Within PBEsol (partly with r2SCAN force constants) + T-matrix and Boltzmann transport, interstitial titanium in diamond cubic Si in No. 227 (charge +1, 3 unpaired electrons, no free-carrier scattering, 1e20 defects/cm³) (remark: the same calculation in r2SCAN missed its lab check on dopants that give free carriers; leaves out scattering by the defect's spin or reorientation) is found to have a mean phonon-defect scattering rate (1 THz) of 0.12 ns⁻¹, a mean phonon-defect scattering rate (1.5 THz) of 0.67 ns⁻¹, a mean phonon-defect scattering rate (2 THz) of 2.4 ns⁻¹, a mean phonon-defect scattering rate (3 THz) of 25 ns⁻¹, a mean phonon-defect scattering rate (4 THz) of 93 ns⁻¹ and a mean phonon-defect scattering rate (6 THz) of 140 ns⁻¹.
Within HSE06-D3//r2SCAN+rVV10, SiMe3(NEt2) adsorbed on dried amorphous SiO2, with strained, exposed Si and 1.4 free OH per nm² (coverage 0.69 per nm², intact) (remark: the same calculation in r2SCAN+rVV10 missed its lab check; one small patch, and a learned potential made the glass; the surface is metastable, as it has a lower form) is found to have an adsorption energy (negative if bound) of -1.67 eV.
Within optB88-vdW//rev-vdW-DF2, the elementary step N2H4* + * → NH2NH* + H* on Ru(0001) (remark: not checked against measurements) is found to have a reaction energy (each species adsorbed separately) of -0.68 eV.
a substitutional chlorine impurity (Cl_O) in low-density (4.75 g cm⁻³) amorphous InGaZnO4 (Fermi level at the conduction band minimum, against ½Cl2 and ½O2) was studied in HSE06 (relaxed in HSE06) (remark: a learned potential made the glass; not checked against measurements; some of its traps are shallow in r2SCAN, and may ionise in a larger cell), where its standard deviation over sites of the formation energy (charge -1) equals 0.50 eV.
Interstitial boron in monoclinic HfO2 in No. 14 (charge +2, spin 1/2, about C1 symmetry, nucleus: B with 3 O at 1.44 to 1.48 Å and 3 Hf at 2.60 to 2.71 Å, part of the defect and with the most spin) was studied in r2SCAN on HSE06 geometries (remark: this charge is never the stable one; the sign means little, as η is near 1), where its quadrupole coupling eQVzz/h of ¹¹B equals -0.29 MHz.
A defect pair of a phosphorus-on-silicon substitution and interstitial hydrogen in beta-Si3N4 in No. 176 (charge 0, Cs symmetry, local vibrational mode: the 2nd highest of 3) was studied in r2SCAN (remark: may lie within the host's longitudinal optical band), where its harmonic wavenumber equals 1161 cm-1 and its harmonic wavenumber (¹⁵N in place of ¹⁴N at an N 1.00 Å from the defect's H) equals 1144 cm-1.
Within PBE0-D3(BJ), the gas-phase reaction Sn(Me-amd)2 + H2O → Sn(OH)(Me-amd) + HMe-amd (Me-amd: N,N'-dimethylacetamidinato) (remark: not checked against measurements; the saddle lies below the separated products; the reactants first form a complex; the barrier from the reactants' complex may be much higher) is found to have an activation enthalpy at 298 K (one step, from separated reactants) of -26.9 kJ/mol and an activation entropy at 298 K and 1 bar (one step, from separated reactants) of -173 J/(mol K).
Within HSE06, Y-substituted wurtzite Al0.75Sc0.25N (16.7% cation-site substitution) (stress-free, one quasi-random Al28Sc12Y8N48 cell) (remark: not checked against measurements) is found to have a lattice constant a of 3.353 Å and a lattice constant c of 5.056 Å.
Within RPBE, Si segregated to the Σ3(110) twist grain boundary of bcc Mo (one solute atom per 0.84 nm²) (remark: only its sign in r2SCAN was checked against measurements) is found to have a Rice-Wang change in the work of separation per solute atom (negative if embrittling) (solute at its most stable site on either fracture surface) of -0.94 eV.